Simulation summary

rocksalt InSe (#225) was studied in r2SCAN+D3(BJ) (remark: doubtful), where its energy per atom referenced to the R3m structure equals 100.9 meV/atom.